Simulation summary

GGA-PBEsol gives beta-Si3N4 (P63/m) (+2.4% uniaxial strain along [1-100]) a harmonic average of the effective mass of holes over crystal directions of 1.004 m_0, a strain energy Es of 5.832 meV/atom and a uniaxial stress (tension positive) of 7.470 GPa.
GGA-PBE gives the magnesium zinc oxide MgZn₅O₆ (P-3m1, trigonal) a harmonic average of the effective mass of holes over crystal directions of 1.131 m_0.
GGA-PBEsol gives NaLiVNbS₆ (R3, rhombohedral) a harmonic average of the effective mass of holes over crystal directions of 0.845 m_0.
GGA-PBE gives the strontium calcium titanium oxide SrCaTiO₄ (I4mm, tetragonal) (-1% (001) biaxial strain) a harmonic average of the effective mass of holes over crystal directions of 1.476 m_0, a strain energy Es of 2.238 meV/atom and a direction-averaged in-plane stress σip (positive for tension) of -2.662 GPa.
GLLB-SC predicts that the tantalum vanadium niobium oxide Ta₂VNbO₁₀ (Amm2, orthorhombic) (at a pressure of 20 GPa) (remark: doubtful) has a harmonic average of the effective mass of holes over crystal directions of 1.216 m_0.
rev-vdW-DF2 gives h-boron nitride ([11-20] axis strained uniaxially by -0.8%) (remark: doubtful) a harmonic average of the effective mass of holes over crystal directions of 0.936 m_0.
GGA-PBEsol predicts that ordered Ba₀.₅Sr₀.₅Sb₂O₆ (P2/m, monoclinic) ([100] axis strained uniaxially by +2.25%) (remark: doubtful) has a harmonic average of the effective mass of holes over crystal directions of 4.978 m_0.
LDA gives ScGe₂SbTe₅ (P3m1, trigonal) (-0.75% (0001) biaxial strain) a harmonic average of the effective mass of holes over crystal directions of 0.141 m_0.
MS2 gives a 2D sheet of TiSn₂S₃Se₃ a harmonic average of the effective mass of holes over crystal directions of 0.240 m_0.
LDA predicts that GeSi₂N₄ (Pm, monoclinic) (+2.4% (001) biaxial strain) has a harmonic average of the effective mass of holes over crystal directions of 1.043 m_0.
LDA gives Ga5AlP5As (Cm) (+1% biaxial strain in the (001) plane) a harmonic average of the effective mass of holes over crystal directions of 0.222 m_0, a strain energy Es of 1.874 meV/atom and a direction-averaged in-plane stress σip (positive for tension) of 1.558 GPa.
r²SCAN predicts that GaAl4P4As (R3m) (at 8 GPa) has a harmonic average of the effective mass of holes over crystal directions of 0.359 m_0.
LDA gives tetragonal zirconia (-1.5% (100) biaxial strain) (remark: doubtful) a harmonic average of the effective mass of holes over crystal directions of 1.446 m_0.
r²SCAN gives Mg₂HfSiO₆ (R3, rhombohedral) (remark: doubtful) a harmonic average of the effective mass of holes over crystal directions of 2.992 m_0.
GGA-PBE predicts that ordered Ga₀.₂₅Al₀.₇₅As (Pm, monoclinic) (+0.75% shear deformation between [001] and [100]) has a harmonic average of the effective mass of holes over crystal directions of 0.212 m_0, a strain energy Es of 0.132 meV/atom and a σ_shear of 0.239 GPa.
r²SCAN+rVV10 predicts that Pb₂CuTeO₆ (I4/m, tetragonal) (+2% (001) biaxial strain) has a harmonic average of the effective mass of holes over crystal directions of 1.290 m_0, a maximum site-projected spin moment of 0.698 Bohr magnetons, a strain energy Es of 5.976 meV/atom and a direction-averaged in-plane stress σip (positive for tension) of 3.634 GPa.
GGA-PBEsol gives wolframite-type ScNbO4 (P2/c) (-1% biaxial strain in the (001) plane) (remark: doubtful) a harmonic average of the effective mass of holes over crystal directions of 2.638 m_0.
LAK predicts that SrAgSF (P4/nmm, tetragonal) has a harmonic average of the effective mass of holes over crystal directions of 0.991 m_0.
LDA gives rock-salt RbI (Fm-3m) a harmonic average of the effective mass of holes over crystal directions of 0.893 m_0.
BLYP predicts that the zinc tin selenide ZnSnSe₂ (Pm, monoclinic) (remark: doubtful) has a harmonic average of the effective mass of holes over crystal directions of 0.681 m_0.
LDA gives ordered Sn₀.₇₅Ge₀.₂₅O₂ (Pmmm, orthorhombic) (-1% (001) biaxial strain) a harmonic average of the effective mass of holes over crystal directions of 1.547 m_0.
GGA-PBEsol gives TiGeSi₂N₄O₂ (P1, triclinic) ([010] axis strained uniaxially by -1%) (remark: doubtful) a harmonic average of the effective mass of holes over crystal directions of 3.448 m_0.
GGA-PBE predicts that yttrium scandate (P6₃/mmc, hexagonal) ([1-100] axis strained uniaxially by +0.8%) (remark: doubtful) has a harmonic average of the effective mass of holes over crystal directions of 1.418 m_0.
GGA-PBE gives Ge3Si3N8 (Cc) (+0.75% biaxial strain in the (001) plane) (remark: doubtful) a harmonic average of the effective mass of holes over crystal directions of 1.476 m_0.